DFT results

ruthenium at the Σ13 (510)[001] symmetric tilt boundary of body-centered cubic Mo, one solute atom per 0.76 nm² by r2SCAN (remark: this method missed its lab check) => solute segregation energy to the lowest-energy site from a substitutional site in bulk Mo (negative if bound) -0.91 eV